Simulation summary

## tetragonal Ir5Co intermetallic in #123
DFT-HSE06 results
atomic volume: 13.8 Å³ per atom

## Sr2Al2Si2PN5 in P1
DFT-HSE06 results
calculated direct gap E_g,dir: 3.821 eV

## orthorhombic Zr2Pd2LiAg intermetallic in #38
DFT-HSE06 results
ΔE_f: -0.48 eV/atom

## Nb3As in Pm-3n
DFT-r2SCAN results
ρ(300 K): 61.1 micro-ohm cm